crystal; system; functional; remark; result
a-Ga-Zn-O (cation ratio Ga:Zn = 1:5); "O atom (neighbours Ga at 1.83 Å (which has 3 O), Ga at 1.91 Å (4 O), Zn at 2.09 Å (5 O); 2.64 Å from the defect) at an O vacancy (charge +1; the missing O was bonded to 1 Ga and 2 Zn; nearest metals Ga at 1.8 Å, Zn at 1.8 Å, Zn at 1.8 Å, Zn at 3.1 Å and Zn at 3.4 Å)"; r²SCAN; "a learned potential made the glass; this form is never the stable one in HSE06"; "integrated s spin density within the atom's PAW sphere 0.007 electrons; p-projected spin density integrated over the atomic PAW sphere 0.063 electrons"
SiGe (F-43m) with Sn replacing 3.12% of the Ge atoms (7.3×10²⁰ cm⁻³); chemically ordered alloy, periodic neutral impurities, r2SCAN lattice of the undoped host, spin-orbit coupling neglected; HSE06 on r2SCAN geometries; not checked against measurements; "host-band free-carrier count per dopant 0.00; calculated bandgap of the undoped material 1.091 eV; calculated gap between occupied and unoccupied bands of the doped supercell at the sampled k-points 1.067 eV"